amorphous In-Ga-Zn oxide (In:Ga:Zn = 2:1:1), O atom (bonded to 2 In and 2 Zn; 3.84 Å from the defect) at interstitial H (charge -1; as H on metal; nearest metals Zn at 1.7 Å, Zn at 1.8 Å, In at 2.1 Å, In at 3.1 Å and In at 3.3 Å) | r2SCAN meta-GGA (remark: not checked against measurements; a learned potential made the glass; usually not the lowest form at this charge; without the cell's charged background, about 0.2 eV higher per unit of positive charge; with the core hole its sign may differ) | initial-state O 1s binding-energy shift (relative to its element's mean in the defect-free film) 0.28 eV | initial-state O 1s binding-energy shift (relative to the same atom without the defect) -0.01 eV
amorphous multicomponent oxide with In, Ga and Zn cations in a mole ratio of 4:2:3, O atom (bonded to 1 In, 1 Ga and 2 Zn; 3.16 Å from the defect) at an O vacancy (charge 0; the missing O was bonded to 1 In, 1 Ga and 2 Zn; nearest metals Ga at 1.7 Å, Zn at 1.9 Å, Zn at 2.0 Å, In at 2.9 Å and Ga at 3.2 Å) | r2SCAN meta-GGA (remark: not checked against measurements; a learned potential made the glass; with the core hole its sign may differ) | initial-state O 1s binding-energy shift (relative to its element's mean in the defect-free film) -0.15 eV | initial-state O 1s binding-energy shift (relative to the same atom without the defect) -0.04 eV
amorphous indium-gallium oxide (1:1 In:Ga), O atom (bonded to 2 In and 2 Ga; 2.73 Å from the defect) at an O vacancy holding two H (charge 0; as two H on metals; the missing O was bonded to 1 In and 2 Ga; nearest metals Ga at 1.8 Å, In at 2.1 Å, Ga at 2.9 Å, Ga at 3.0 Å and Ga at 3.3 Å) | r2SCAN meta-GGA (remark: not checked against measurements; a learned potential made the glass; includes a lasting rearrangement of the glass; with the core hole its sign may differ) | initial-state O 1s binding-energy shift (relative to its element's mean in the defect-free film) -0.08 eV | initial-state O 1s binding-energy shift (relative to the same atom without the defect) 0.09 eV
amorphous InGaZnO4 of low density (5.53 g/cm³), O atom (bonded to 1 Ga and 2 Zn; to 2 Ga and 1 Zn without the defect; 3.50 Å from the defect) at an O vacancy holding one H (charge +1; as H on metal; the missing O was bonded to 2 In, 1 Ga and 1 Zn; nearest metals Ga at 1.8 Å, In at 2.2 Å, In at 2.6 Å, Zn at 3.6 Å and Zn at 3.7 Å) | r2SCAN meta-GGA (remark: not checked against measurements; a learned potential made the glass; includes a lasting rearrangement of the glass; without the cell's charged background, about 0.2 eV higher per unit of positive charge; with the core hole its sign may differ) | initial-state O 1s binding-energy shift (relative to its element's mean in the defect-free film) -0.40 eV | initial-state O 1s binding-energy shift (relative to the same atom without the defect) 0.37 eV
amorphous multicomponent oxide with In, Ga and Zn cations in a mole ratio of 4:1:1, O atom (bonded to 2 In and 1 Ga; to 3 In and 1 Ga without the defect; 3.33 Å from the defect) at an O vacancy holding one H (charge -1; as H on metal; the missing O was bonded to 3 In and 1 Ga; nearest metals In at 1.6 Å, In at 1.7 Å, In at 2.5 Å, In at 3.3 Å and In at 3.4 Å) | r2SCAN meta-GGA (remark: not checked against measurements; a learned potential made the glass; it may ionize in a larger cell; metals trap two of the electrons, and in HSE06 such forms are almost never as stable as charge +1; without the cell's charged background, about 0.2 eV higher per unit of positive charge; with the core hole its sign may differ) | initial-state O 1s binding-energy shift (relative to its element's mean in the defect-free film) -0.28 eV | initial-state O 1s binding-energy shift (relative to the same atom without the defect) -0.40 eV
amorphous multicomponent oxide with In, Ga and Zn cations in a mole ratio of 10:1:1, O atom (neighbours Ga at 1.86 Å (which has 4 O), In at 2.06 Å (5 O), In at 2.17 Å (3 O); 3.22 Å from the defect) at an O vacancy (charge 0; the missing O was bonded to 3 In; nearest metals In at 1.4 Å, In at 2.1 Å, In at 2.2 Å, In at 3.2 Å and In at 3.6 Å) | r2SCAN meta-GGA (remark: not checked against measurements; a learned potential made the glass; with the core hole its sign may differ) | initial-state O 1s binding-energy shift (relative to its element's mean in the defect-free film) 0.43 eV | initial-state O 1s binding-energy shift (relative to the same atom without the defect) -0.42 eV
amorphous multicomponent oxide with In, Ga and Zn cations in a mole ratio of 1:2:1, O atom (bonded to 1 In and 2 Ga; 3.63 Å from the defect) at interstitial H (charge +1; as a hydroxyl; nearest metals Ga at 2.3 Å, Zn at 2.4 Å, Ga at 2.5 Å, Zn at 2.7 Å and Ga at 2.9 Å) | r2SCAN meta-GGA (remark: not checked against measurements; a learned potential made the glass; without the cell's charged background, about 0.2 eV higher per unit of positive charge; with the core hole its sign may differ) | initial-state O 1s binding-energy shift (relative to its element's mean in the defect-free film) -0.26 eV | initial-state O 1s binding-energy shift (relative to the same atom without the defect) 0.09 eV
amorphous multicomponent oxide with In, Ga and Zn cations in a mole ratio of 2:1:2, O atom (neighbours Ga at 1.85 Å (which has 4 O), Zn at 1.99 Å (5 O), In at 2.19 Å (6 O)), non-defective cell, melt-quench realization 3 | r2SCAN meta-GGA (remark: not checked against measurements; a learned potential made the glass) | initial-state O 1s binding-energy shift (relative to its element's mean in the defect-free film) -0.52 eV